First-principles data

PET-OMAD-S (machine-learned potential) predicts that Cd3ZnSe4 (I-42m) has a formation energy from the elements of -0.6 eV per atom. DFT (PBEsol) gives La2TaNbO8 (Cm) an average volume per atom of 13 Å3/atom. PBEsol+DMFT gives MoPt2-type VPt2 (Immm) (-2.25% biaxial strain in the (010) plane, other dimensions held) a calculated electronic band gap of 0.0 eV. DFT (PBEsol) gives PdGeTe (F-43m) a lattice constant a of 6.359 angstrom, a ρ of 7.922 g/cm^3 and a mean distance to the closest neighbouring atom of 2.753 angstrom.